DFT results

LaZrSbO6 (P312) | r²SCAN (remark: doubtful) | hole mass (harmonic mean over directions) 2.134 m_e
MoSiZr (I4/mmm) | r²SCAN | elastic constant C33 332.5 GPa | elastic constant C44 87.51 GPa | Poisson's ratio (Hill average) 0.371
C$_{2}$H$_{10}$N$_{2}$O$_{5}$ (P2$_{1}$2$_{1}$2), +1.6% isotropic strain within the (100) plane | RS-DDH | computed smallest direct gap 7.552 eV
Al$_{4}$Cu$_{2}$Rh (Cmmm), +2% isotropic strain within the (001) plane | r²SCAN | density of states within about 0.2 eV of the Fermi level 0.228 states/eV per atom | mean in-plane stress, positive in tension 5.329 GPa